DFT results

When MoP4 in C2/c, No. 15 is calculated with PBE (remark: doubtful: it includes the strain energy of another functional's geometry), the ΔHf is -0.35 eV per atom.
We ran PET-OMAD-S (machine-learned potential) on Si3GeSn2 in Imm2 and found that its Debye temperature from elastic constants is 303.7 K.
We ran PBEsol on HfTiGe2Si2 in F222, No. 22 and found that its density of states N(E) averaged over approximately EF ± 0.2 eV is 0.348 states/eV per atom, its Hill-averaged shear modulus GH is 101.0 GPa, its Young's modulus E in the Hill approximation is 243.6 GPa, its Poisson's ratio (Hill) is 0.205, its isotropic aggregate VP is 5.991 km/s and its S-wave velocity of the polycrystalline material is 3.649 km/s.
When a slab model of the (010) surface of PdIn2 (about 7 Å thick ({100} on the underlying tetragonal axes), with Ga for the outermost In) is calculated with r²SCAN, the workfunction is 4.54 eV.